{"formula": "P63mc phase of AlN incorporating 1.3×10²¹ Ge atoms per cm³ in place of 2.78% of its Al atoms", "case": "neutral dopants in a periodic supercell, undoped r2SCAN lattice parameters, without SOC", "xc": "LAK on r²SCAN geometries", "remark": "not checked against measurements; the conduction band edge is ill-defined", "dopant-induced shift of the lowest split conduction-band-edge level in the minority spin channel [eV]": -0.542, "spectral weight w of the lowest-lying sublevel of the minority-spin conduction-band edge [%]": 53, "change in energy with doping of the next-to-lowest level split from the bottom of the conduction band, for minority spin [eV]": 0.437, "spectral weight of the second-lowest minority-spin level derived from the conduction-band edge [%]": 46}
{"formula": "a-InZnO (In:Zn = 1:2)", "case": "In atom (bonded to 6 O; 3.29 Å from the defect) at an O vacancy with two H 4.3 Å away (charge 0; as two H on metals; the missing O was bonded to 4 In; the metals nearest to the vacant site are In at 2.2 Å, In at 2.7 Å, In at 2.7 Å, In at 2.9 Å and Zn at 3.0 Å)", "xc": "LAK on r²SCAN geometries", "remark": "such values missed their lab check, which had only other elements; a learned potential made the glass; includes a lasting rearrangement of the glass", "¹¹⁵In quadrupolar coupling constant C_Q [MHz]": -221}
{"formula": "monoclinic ZrO2", "sg": "P21/c", "case": "Sc–H complex (Sc_Zr–H_i), lowest formation energy configuration for each q", "xc": "HSE", "remark": "not checked against measurements", "relaxation volume ΔV_rel of the 0 charge state [Å³]": -0.5, "dE_f/dε for biaxial strain in the (001) plane, tension positive, q = 0 [meV/%]": -41, "strain coefficient of the formation energy for uniaxial stress along [100], tension positive, charge state q = 0 [meV/%]": -12}
{"formula": "Os2Al3", "sg": "I4/mmm", "case": "unsupported 3.09-nm-thick nanosheet with (101) faces, made, 51 atomic planes, both surfaces truncated at the Al plane 0.59 Å above the next Al plane", "xc": "PBEsol on rescaled r²SCAN geometries", "remark": "functionals differ widely on its moments", "largest local magnetic moment on any atom [Bohr magnetons]": 0.00}
{"formula": "rhombohedral LaAlO3", "sg": "R-3c", "case": "N–vacancy complex (NO–VO), in the q = -1 charge state", "xc": "r²SCAN", "remark": "such values missed their lab check, which had only other elements", "lanthanum 3d initial-state core-level shift (CLS) in binding energy with respect to the pristine crystal, for the one atom with the lower value among 2 inequivalent types 3.5 Å from the center of the defect [eV]": -0.41, "initial-state ΔEB(La 3d) w.r.t. perfect crystal (one atom at r = 3.5 Å from defect center, higher-valued of 2 site types at this r) [eV]": -0.34, "initial-state La 3d core-level shift ΔEB with respect to the perfect crystal for the atom at 3.6 Å from the defect centre [eV]": -0.44}
{"formula": "BP (F-43m) with C on 6.25% of the P sites (2.7×10²¹ cm⁻³)", "case": "periodic array of neutral dopants, at the undoped r2SCAN lattice, no spin-orbit coupling", "xc": "LAK on r²SCAN geometries", "remark": "not checked against measurements", "hole–dopant coupling strength (RMS matrix element × cell volume, Δk = 0.98 Å⁻¹, 0.48 eV from the VBM) [eV Å³]": 5}
{"formula": "Ti diffusion along the Σ7 (21-30)[0001] symmetric tilt grain boundary in hcp Ru", "xc": "GGA-PBEsol", "remark": "the same calculation in r2SCAN missed its lab check", "energy penalty for substitutional occupancy by Ti relative to its most stable state there [eV]": 0.00, "energy of substitutional Ti paired with an Ru-site vacancy, relative to the lowest-energy Ti state there [eV]": 1.46, "energy of the Ti interstitial/interstitialcy relative to the lowest-energy Ti configuration there [eV]": 1.25}
{"formula": "rutile TiO2", "sg": "P42/mnm", "case": "Tc on Ti's site, net spin 1 μB at charge +2 and 2 μB at charge +1", "xc": "HSE", "remark": "depends on the cell's size; from an extrapolated curve; such barriers missed their lab check, and real ones can be far lower", "ΔEb for electron capture, q = +2 (classical, from potential energy curves along the configuration coordinate) [eV]": 0.41}
{"formula": "Ti diffusion along the Σ11 (332)[1-10] symmetric tilt grain boundary in bcc Mo", "xc": "RPBE", "remark": "the same calculation in r2SCAN missed its lab check", "migration barrier of the Ti_Mo–V_Mo complex in the [1-10] direction [eV]": 1.77, "migration barrier of the Ti_Mo–V_Mo complex in the [11-3] direction [eV]": 1.50, "energy barrier for Ti interstitial or interstitialcy migration along [1-10] [eV]": 1.02, "energy barrier for Ti interstitial or interstitialcy migration along [11-3] [eV]": 0.64}
{"formula": "AlN", "case": "Ga–Li complex (GaAl–LiAl), q = 0, S = 1, approx. Cs point group", "xc": "HSE", "net unpaired spin on all aluminum atoms combined [electrons]": 0.00, "net unpaired spin on all gallium atoms combined [electrons]": -0.01, "net unpaired spin on all lithium atoms combined [electrons]": 0.06, "net unpaired spin on all nitrogen atoms combined [electrons]": 1.95}
{"formula": "GaN", "case": "substitutional Pt impurity at the Ga site (PtGa), net charge +2, electron spin 1/2, roughly Cs local symmetry", "xc": "r²SCAN on HSE06 geometries", "net unpaired spin on all gallium atoms combined [electrons]": 0.04, "net unpaired spin on all nitrogen atoms combined [electrons]": 0.56, "net unpaired spin on all platinum atoms combined [electrons]": 0.40}
{"formula": "the gas-phase dissociation SeCl(NHtBu) → Se(NHtBu) + Cl", "xc": "PBE0-D3(BJ)//ωB97X-D3(BJ)", "remark": "not checked against measurements", "D_0 [eV]": 2.58}
{"formula": "a-GaZnO (Ga:Zn = 1:5)", "case": "Zn atom (with a share of the trapped electrons; neighbours O at 1.92 and 1.95 Å; nearest metal Zn at 2.48 Å; 1.55 Å from the defect) at an O vacancy (charge 0; the missing O was bonded to 4 Zn; nearest metals Zn at 1.5 Å, Zn at 1.5 Å, Zn at 1.9 Å, Zn at 2.4 Å and Zn at 3.4 Å)", "xc": "LAK on r²SCAN geometries", "remark": "such values missed their lab check; a learned potential made the glass", "⁶⁷Zn C_Q [MHz]": 46.7, "EFG asymmetry parameter η": 0.20}
{"formula": "gaseous SiFClBr", "case": "name: bromochlorofluorosilyl radical", "xc": "binary-encounter-Bethe (BEB) theory on G0W0 levels//ωB97X-D3(BJ)", "remark": "not checked against measurements", "ionization rate constant Kiz for Maxwellian electrons at Te = 2 eV [m³/s]": 2.4e-16, "ionization rate constant Kiz for Maxwellian electrons at Te = 3 eV [m³/s]": 2.1e-15, "ionization rate constant Kiz for Maxwellian electrons at Te = 5 eV [m³/s]": 1.5e-14, "ionization rate constant Kiz for Maxwellian electrons at Te = 10 eV [m³/s]": 7.7e-14}
{"formula": "Zn4SeS3", "sg": "P-43m", "case": "substitutional B impurity at the S site (BS), ordered alloy", "xc": "r²SCAN with HSE06 band edges", "ZPL energy for electron capture by the 0 charge state [eV]": 1.70, "lattice relaxation energy for electron capture by the 0 charge state [eV]": 0.33, "average vibrational quantum for electron capture by a centre of charge 0 [meV]": 27, "lower bound on the Huang–Rhys factor S for electron capture in charge state 0": 12.3, "classical barrier for nonradiative electron capture in the 0 charge state [eV]": 1.42, "PL FWHM (300 K, electron capture, initial charge 0) [eV]": 0.32}
{"formula": "reaction Ni(dmap)2* → Ni(dmap)* + dmap* on Al/Ni-terminated NiAl(110) precovered with 1.2 dmap per nm²", "case": "1.64 nm² cell, dmap: 1-dimethylamino-2-propoxide", "xc": "harmonic transition-state theory on rev-vdW-DF2", "remark": "this method missed its lab check on clean surfaces' barriers; the layer has a lower arrangement that the search missed; the search may have missed a lower arrangement of the layer; may be too fast, as any rise to the separated fragments isn't counted; DFT didn't follow the whole path", "log10 of the rate constant of the forward reaction in s⁻¹ at 200 °C": 12.1, "log10 of the rate constant of the forward reaction in s⁻¹ at 300 °C": 12.3, "log10 of the rate constant of the forward reaction in s⁻¹ at 400 °C": 12.5}